low-density non-crystalline InGaZnO4 (mass density 5.24 g/cm³), O atom (bonded to 1 In and 2 Ga; 2.54 Å from the defect) at an O vacancy (charge +2; the missing O was bonded to 2 Ga and 1 Zn; nearest metals Zn at 2.8 Å, Ga at 3.0 Å, Ga at 3.1 Å, Ga at 3.1 Å and Zn at 3.1 Å) | r2SCAN meta-GGA (remark: such values missed their lab check; a learned potential made the glass; includes a lasting rearrangement of the glass) | ¹⁷O QCC (C_Q) 4.18 MHz | η_Q 0.48